Calculated properties

| compound | system | functional | remark | E(σ_max) for electron-impact ionization [eV] |
|---|---|---|---|---|
| gaseous GaMe(SH) | name: methyl(sulfanyl)gallium | binary-encounter-Bethe (BEB) theory on G0W0 levels//ωB97X-D3(BJ) | not checked against measurements | 64 |